Calculated properties

the aqueous cleavage of the Si-O bond of Si(NH2)3-OSiH3 (a cluster model of silicon oxynitride) by acid hydrolysis with H3O⁺, 3 further explicit waters, etchant at 1 mol/L, an alternative to the lowest path found, associative path by LC-ωPBE-D3(BJ)/SMD//B3LYP-D4 (remark: this method missed its lab check) => Gibbs energy barrier at 25 °C (largest rise from the reactants or any minimum reached first) 106.1 kJ/mol
aqueous cleavage of the Si-H bond of Si(OSiH3)(SiH3)2-H (a cluster model of silicon's native oxide) by F⁻, 3 further explicit waters, etchant at 1 mol/L, associative path by r2SCAN-D4/SMD//B3LYP-D4 (remark: this method missed its lab check) => Gibbs energy barrier at 25 °C (largest rise from the reactants or any minimum reached first) 70.0 kJ/mol, log10 of the Eyring rate per bond in s⁻¹ (25 °C, 1 mol/L of etchant) 0.5
the aqueous cleavage of the B-N bond of B(OH)2-NHBH2 (a cluster model of boron nitride) by acid hydrolysis with H3O⁺, 3 further explicit waters, etchant at 1 mol/L, associative path by ωB97M-V/SMD//B3LYP-D4 (remark: this method missed its lab check; probably too high, as the hydronium must stay beside the bond) => Gibbs energy barrier at 25 °C (largest rise from the reactants or any minimum reached first) 103.4 kJ/mol, log10 of the Eyring rate per bond in s⁻¹ (25 °C, 1 mol/L of etchant) -5.3, log10 of the second-order Eyring rate constant per bond in L mol⁻¹ s⁻¹ (25 °C, dilute limit) -5.3
Si–N bond cleavage in the silicon oxynitride cluster model Si(NHSiH$_{3}$)(OSiH$_{3}$)(OH)-NHSiH$_{3}$ by HF together with H$_{3}$O⁺ in aqueous solution, 3 further explicit waters, etchant at 1 mol/L, its parts already together, an alternative to the lowest path found, associative path by PBE0-D3(BJ)/SMD//B3LYP-D4 (remark: this method missed its lab check; rough, as a constrained structure stands in for a saddle; ωB97M-V's Si-N barriers are far below those from measured etch rates) => Gibbs energy barrier at 25 °C (largest rise from the reactants or any minimum reached first) 37.3 kJ/mol
aqueous-phase scission of the silicon–oxygen bond in Si(OH)$_{3}$-OSi(OH)F$_{2}$ (a molecular model for SiO$_{2}$) by the F⁻ ion, 3 further explicit waters, etchant at 1 mol/L, associative path by PBE0-D3(BJ)/SMD//B3LYP-D4 (remark: this method missed its lab check) => Gibbs energy barrier at 25 °C (largest rise from the reactants or any minimum reached first) 44.7 kJ/mol, log10 of the Eyring rate per bond in s⁻¹ (25 °C, 1 mol/L of etchant) 5.0
the aqueous cleavage of the Si-N bond of Si(NH2)2F-NHSiH3 (a cluster model of silicon nitride) by water, 1 further explicit water, in pure water, an alternative to the lowest path found, associative path by r2SCAN-D4/SMD//B3LYP-D4 (remark: this method missed its lab check; ωB97M-V's Si-N barriers are far below those from measured etch rates) => Gibbs energy barrier at 25 °C (largest rise from the reactants or any minimum reached first) 62.5 kJ/mol
reaction Si(OH)$_{3}$-OHf(OH)$_{3}$ + HF + H$_{3}$O⁺ (aqueous Si–O cleavage, Hf silicate cluster model), 3 further explicit waters, etchant at 1 mol/L, its parts already together, an alternative to the lowest path found, associative path by ωB97M-V/C-PCM//B3LYP-D4 (remark: this method missed its lab check; the metal has fewer neighbors than in many solids, so may react far more easily than its film; the metal may hold too few waters; forms with a further bridge, which can be much lower, were left out) => Gibbs energy barrier at 25 °C (largest rise from the reactants or any minimum reached first) 65.2 kJ/mol
aqueous-phase silicon–nitrogen bond scission by two HF in silicon nitride modeled as the Si(OH)$_{3}$-N(SiH$_{3}$)$_{2}$ cluster, 3 further explicit waters, etchant at 1 mol/L, its parts already together, an alternative to the lowest path found, associative path by LC-ωPBE-D3(BJ)/SMD//B3LYP-D4 (remark: this method missed its lab check; ωB97M-V's Si-N barriers are far below those from measured etch rates) => Gibbs energy barrier at 25 °C (largest rise from the reactants or any minimum reached first) 72.1 kJ/mol
oxidative reaction of H$_{2}$O$_{2}$ with the Si–H bond of the silicon model cluster Si(SiH$_{3}$)(OH)$_{2}$–H in aqueous medium, 3 further explicit waters, etchant at 1 mol/L, multistep oxidation by ωB97M-V/C-PCM//B3LYP-D4 (remark: this method missed its lab check) => Gibbs energy barrier at 25 °C (largest rise from the reactants or any minimum reached first) 124.3 kJ/mol, log10 of the Eyring rate per bond in s⁻¹ (25 °C, 1 mol/L of etchant) -9.0
breaking of the Si-O bond in a cluster model of SiO$_{2}$, Si(OH)$_{2}$F-OSiH$_{3}$, on reaction with NH$_{3}$ in the aqueous phase, 3 further explicit waters, etchant at 1 mol/L, an alternative to the lowest path found, associative path by ωB97M-V/SMD//B3LYP-D4 (remark: this method missed its lab check) => Gibbs energy barrier at 25 °C (largest rise from the reactants or any minimum reached first) 104.9 kJ/mol
HF-promoted Si–N hydrolysis of the silicon nitride model cluster SiF$_{3}$-N(SiH$_{3}$)$_{2}$ in water, 3 further explicit waters, etchant at 1 mol/L, an alternative to the lowest path found, associative path by r2SCAN-D4/SMD//B3LYP-D4 (remark: this method missed its lab check; a structure keeps a stray imaginary mode; ωB97M-V's Si-N barriers are far below those from measured etch rates) => Gibbs energy barrier at 25 °C (largest rise from the reactants or any minimum reached first) 69.6 kJ/mol
water attack on cluster-modeled SiCN (Si(NH$_{2}$)$_{3}$-CH$_{2}$SiH$_{3}$) with Si-C bond rupture in aqueous solution, 3 further explicit waters, in pure water, associative path by r2SCAN-D4/SMD//B3LYP-D4 (remark: this method missed its lab check; probably overstates the barrier, as another protonated group would leave first) => Gibbs energy barrier at 25 °C (largest rise from the reactants or any minimum reached first, even off the path) 128.2 kJ/mol, log10 of the Eyring rate per bond in s⁻¹ (25 °C, in pure water) -9.7